First-principles data

LaScPd2Bi2 in R3m, temperature: 300, bands: hse06 by Boltzmann transport with scattering in proportion to the density of states (r2SCAN's bands fitted to HSE06's, with spin-orbit coupling) => thermopower of the undoped material at 300 K with DOS-proportional scattering 258 μV K⁻¹
Mo4ReSi3 (100) surface in I4/mcm by r²SCAN => work function 4.00 eV
LiMgCuSn in F-43m by HSE06 => mean atomic volume 16.7 Å³/atom
Ba6Mg11F34 in P-1, temperature: 300 by Boltzmann equation in r2SCAN => direction-averaged lattice contribution to the thermal conductivity at 300 K from Boltzmann transport theory at the r2SCAN level 1.77 W/(m K), r2SCAN BTE phonon thermal conductivity κ_ph in the direction of poorest heat conduction at 300 K 1.67 W/(m K), anisotropy factor κ_lat(max)/κ_lat(min) at T = 300 K from the BTE with the r2SCAN meta-GGA 1.16, mean phonon Γ/ω (r2SCAN, 300 K) 3.4 %, off-diagonal share of the lattice thermal conductivity at 300 K from r2SCAN Boltzmann transport 39.89 %
Ti3Rh2SnO in Fd-3m by PBEsol => mean atomic volume 14.1 Å³/atom
Ra4Al6O13 in I-43m, temperature: 300 by Boltzmann equation in PET-MAD, on a structure that the potential relaxed and DFT didn't => mean phonon thermal conductivity κ_ph at 300 K from the Peierls-Boltzmann equation with a learned interatomic potential 1.72 W/(m K), κ_L along the highest-κ_L direction (BTE, MLIP, 300 K) 1.72 W/(m K), MLIP-BTE phonon thermal conductivity at 300 K, minimised over all directions 1.72 W/(m K), lattice thermal conductivity anisotropy ratio κ_max/κ_min at 300 K (BTE, machine-learned potential) 1.00, direction-averaged LTC in the isotopically pure limit at 300 K (MLP-based phonon BTE) 1.72 W/(m K), average phonon broadening relative to mode frequency at 300 K from the BTE with a machine-learning force field 3.48 %
Gd3LuGe4O14 (10-17) surface in R-3m by r²SCAN (remark: may be polar) => surface energy per unit area 1.52 J m-2
Hf2O in P-31m by PBEsol => formation energy from the elements -1.84 eV atom⁻¹
AlReO4 in Cmmm by r²SCAN => mean atomic volume 9.8 Å³/atom
Pt6InSn in P4/mmm by PBEsol => formation energy from the elements -0.40 eV atom⁻¹
Ba3TaNb5Si4O26 in Cm by r²SCAN => formation energy from the elements -3.13 eV atom⁻¹
ZnAl5As6 in P31m by r²SCAN => spectral width of the hyperbolic region 0.00 eV, C* 10, L* value 52, CIELAB a* 0.00, b* component in CIE L*a*b* color space -10, lowest of the three principal plasma energies 1.90 eV
Sr3LaO4 in Pm-3m, wavelength: 555, thickness: 200 by PBEsol => lowest of the three principal plasma energies 3.78 eV, intermediate-to-maximum principal plasma frequency ratio 1, energy width ΔE of the transparent range above the lowest plasmon resonance 0.23 eV, reflectance at 555 nm 6 %, quasi-static Q_LSPR (−ε_1/ε_2) at 555 nm 0.00, L* value 30
(OF2)(SF6) in P1 by HSE06+D3 => mean atomic volume 15.1 Å³/atom
Pb7Mn2Si6O21 in R-3 by HSE06 => calculated bandgap energy 3.81 eV
ZnSnS2 in P6_3mc by r2SCANh => static dielectric constant κ 15.6
Ir by r²SCAN => modulus of rigidity (G) 239 GPa, Young modulus 593 GPa [experiment: shear modulus 209 GPa (fcc), Young's modulus 520 GPa (fcc)]
ZrTeSe2 in Pnma, carriers: both by HSE06 => smallest HSE06 direct gap between the first and second conduction bands near the band edge (up to 5 eV) 0.00 eV, m_h* in the lightest direction (HSE06) 0.24 m₀, largest principal hole effective mass (HSE06) 2.14 m₀, assured DOS mass m_d* for holes from HSE06 1.09 m₀, hole Fermi surface complexity factor (HSE06) 3.1, assured valence-band Fermi surface complexity factor N_v*K* from HSE06 3.1
HgZnSiSe4 in I-4 by r2SCAN+rVV10 => calculated bandgap energy 1.57 eV
Li3MgHf12N16 in Immm by r²SCAN => net spin moment 0.00 μ_B/atom
Zr8Re in R-3, (22-43) surface by r²SCAN => work function 3.30 eV
MgBeSe2 in P-4m2 by r2SCAN+rVV10 => modulus of rigidity (G) 28 GPa, Young modulus 74 GPa
Tl2O in R-3m by HSE06 with spin-orbit coupling => ΔE_g (smallest vertical gap minus band gap, HSE06 with SOC) 0.00 eV, decrease in the HSE06 bandgap on including SOC 0.10 eV
KNaSn2Cl6 in R3 by r2SCAN+rVV10 => modulus of rigidity (G) 2 GPa, Young modulus 7 GPa
SrCu8Au4Zn in I4/mcm by r²SCAN => mean atomic volume 15.6 Å³/atom
SnSbAs in P4/nmm by r2SCAN+rVV10 => spectral width of the hyperbolic region 0.00 eV, C* 1, L* value 93, CIELAB a* -1, b* component in CIE L*a*b* color space -1, lowest of the three principal plasma energies 6.50 eV
TaMo8Fe in P4/m, (211) surface by r²SCAN => surface energy per unit area 3.17 J m-2
Rh3Ir5Sb8Se6S2 in R3 by Meep, on r2SCAN with the gap of HSE06 => TM transmittance of the wire-grid polarizer at 365 nm 58 %
Al8Ti3N12 in P31m by HSE06 => calculated bandgap energy 2.08 eV
LiB in P6_3/mmc by r²SCAN => net spin moment 0.00 μ_B/atom
Co2GaRh3S8 in R-3m by r2SCAN+rVV10 => formation energy from the elements -0.64 eV atom⁻¹
Cu2SiTe3 (001) surface in Pnnm by r²SCAN => surface energy per unit area 0.22 J m-2